Simulation summary

S adsorbed on clean Nb(110), coverage 13.0 nm⁻² (0.92 nm² cell) was studied in r²SCAN+rVV10 (remark: a rebuilt layer, which a real surface needn't reach; from a provisional projection), where its mean ICOHP per S–Nb bond, added S with 5 Nb neighbours equals -2.44 eV and its average S–Nb ICOBI of added S atoms coordinated to 5 Nb equals 0.39.